With r2SCAN, we obtain for the (110) surface plane of RuBa₂LiO₆ (Fm-3m) (d_slab = 8.5 Å) a mean NN distance of 2.052 Å, a film thickness (nucleus to nucleus) of 8.175 Å and a closest atom–atom distance of 1.768 Å. Calculations on the (11-20) surface plane of ZrHfO (P3m1) (d_slab = 8.1 Å) with r2SCAN yield a mean NN distance of 2.151 Å, a film thickness (nucleus to nucleus) of 6.403 Å and a closest atom–atom distance of 2.064 Å. Calculations on the (110) surface of TiW4 (I4/m) (5.0 Å film) with r2SCAN yield a mean NN distance of 2.554 Å, a film thickness (nucleus to nucleus) of 3.682 Å and a closest atom–atom distance of 2.520 Å. Calculations on the (111) surface plane of iron (Fm-3m) (d_slab = 9.8 Å) with PBEsol (remark: doubtful) yield a mean NN distance of 2.375 Å, a film thickness (nucleus to nucleus) of 7.806 Å and a closest atom–atom distance of 2.367 Å. With r2SCAN, we obtain for the (010) surface of CuCd2GaS4 (Cm) (7.8 Å film) a mean NN distance of 2.297 Å, a film thickness (nucleus to nucleus) of 6.842 Å and a closest atom–atom distance of 2.198 Å. Calculations on the (010) surface of BaAuSbTe3 (P21/m) (8.9 Å film) with r2SCAN yield a mean NN distance of 2.853 Å, a film thickness (nucleus to nucleus) of 7.537 Å and a closest atom–atom distance of 2.636 Å. Calculations on the (10-10) surface plane of Zr₂Hf (P6/mmm) (d_slab = 4.3 Å) with r2SCAN yield a mean NN distance of 2.932 Å, a film thickness (nucleus to nucleus) of 2.834 Å and a closest atom–atom distance of 2.834 Å. With r2SCAN, we obtain for the (010) surface plane of Ga₃Ni₂Ca₃ (C2/m) (d_slab = 8.2 Å) a mean NN distance of 2.615 Å, a film thickness (nucleus to nucleus) of 8.202 Å and a closest atom–atom distance of 2.349 Å. Calculations on the (10-10) surface plane of NiAs-type cobalt(II) sulfide (P6₃/mmc) (d_slab = 14.3 Å) with r2SCAN yield a mean NN distance of 2.260 Å, a film thickness (nucleus to nucleus) of 13.18 Å and a closest atom–atom distance of 2.182 Å. Calculations on the (010) surface plane of Hg₂As₃Br (C2/c) (d_slab = 9.3 Å) with r2SCAN yield a mean NN distance of 2.616 Å, a film thickness (nucleus to nucleus) of 8.677 Å and a closest atom–atom distance of 2.406 Å. Calculations on the (100) surface plane of SnRu₂U₂ (P4/mbm) (d_slab = 3.7 Å) with r2SCAN yield a mean NN distance of 2.565 Å, a film thickness (nucleus to nucleus) of 2.329 Å and a closest atom–atom distance of 2.544 Å. With HSE06, we obtain for the (010) surface plane of GaMnMg₂N₄ (Pmn2₁) (d_slab = 11.4 Å) a mean NN distance of 1.851 Å, a film thickness (nucleus to nucleus) of 9.326 Å and a closest atom–atom distance of 1.734 Å.